MACE-MPA-0+D3(BJ) (machine-learned potential) predicts that ordered Cd0.25Hg0.75Te (#38) has an enthalpy of mixing ΔH_mix from the P42/mnm end members CdTe and HgTe of 0.687 meV per atom.